DFT results

crystal & space group & case & theory & result \\
\hline
Al11 Hf5 & P4mm & Zn replacing Al (site 2 of 7), 1/22 substitution & DFT-r2SCAN & mean density of states in a window of roughly ±0.4 eV centred on E$_F$ 0.337 states/eV per atom \\
eta2-AlCu & - & Hg replacing Al (next to 3 Al and 8 Cu), Hg doping level: 10% & DFT-PBEsol & mean density of states in a window of roughly ±0.4 eV centred on E$_F$ 0.226 states/eV per atom \\
Ca2MgZn3 & P63/mmc & neutral Mg vacancy, 36-atom cell & DFT (LDA) & mean density of states in a window of roughly ±0.4 eV centred on E$_F$ 0.580 states/eV per atom \\
In6Ga2N5As3 & P3m1 & neutral In vacancy (site 3 of 6), 48-atom cell & DFT-HSE06 & mean density of states in a window of roughly ±0.4 eV centred on E$_F$ 0.197 states/eV per atom \\
Al1 La1 Ni1 & P2$_1$/c & Ga replacing Al, 1/8 substitution & DFT-r2SCAN & mean density of states in a window of roughly ±0.4 eV centred on E$_F$ 0.526 states/eV per atom \\
Mo8 Nb3 W1 & Immm & - & HSEsol & mean density of states in a window of roughly ±0.4 eV centred on E$_F$ 0.401 states/eV per atom \\
Cu1 O4 Rh2 & Fd-3m & neutral Rh vacancy defect, calculated in a cell of 28 atoms & WC & mean density of states in a window of roughly ±0.4 eV centred on E$_F$ 0.834 states/eV per atom; electron spin polarization in an energy window around E$_F$ -3.11 %; net magnetic moment of the simulation cell (spin only) 0.897 μB; maximum site-projected spin moment 0.102 μB \\
Hf3 S2 Se1 Ta1 Te5 & Pm & - & DFT (LDA) & mean density of states in a window of roughly ±0.4 eV centred on E$_F$ 0.409 states/eV per atom \\
NbMo2CrN4 & P3m1 & B substituting for N (next to 6 Mo), 1 in 16 & DFT-r2SCAN & mean density of states in a window of roughly ±0.4 eV centred on E$_F$ 0.475 states/eV per atom \\
hexagonal Ti$_5$Si$_3$ & - & Bi replacing Si, 1/18 substitution & DFT-PBEsol & mean density of states in a window of roughly ±0.4 eV centred on E$_F$ 0.726 states/eV per atom \\
La2 Ni4 Pd1 Sb3 & P-4m2 & - & DFT-PBEsol & mean density of states in a window of roughly ±0.4 eV centred on E$_F$ 0.695 states/eV per atom \\
Hf2TaSSe5 & P3m1 & neutral Se vacancy (site 5 of 5), 36-atom cell & HSE12s & mean density of states in a window of roughly ±0.4 eV centred on E$_F$ 0.294 states/eV per atom \\
Mn1 S6 Ti1 Zr2 & R3 & Cd replacing Mn, 1/4 substitution & DFT (LDA) & mean density of states in a window of roughly ±0.4 eV centred on E$_F$ 0.498 states/eV per atom; electron spin polarization in an energy window around E$_F$ -16.75 %; net magnetic moment of the simulation cell (spin only) 10.98 μB; maximum site-projected spin moment 4.023 μB \\
Ga1 Mn1 Ni1 V1 & F-43m & - & BEEF-vdW & mean density of states in a window of roughly ±0.4 eV centred on E$_F$ 0.986 states/eV per atom \\
Al5 Mo1 & R-3c & - & BLYP & mean density of states in a window of roughly ±0.4 eV centred on E$_F$ 0.261 states/eV per atom \\
Au4 Pt4 Ti1 & Cm & - & DFT-HSE06 & mean density of states in a window of roughly ±0.4 eV centred on E$_F$ 0.259 states/eV per atom; mixing enthalpy with respect to I4/mmm TiPt$_8$ and I4/mmm TiAu$_8$ -37.11 meV/atom \\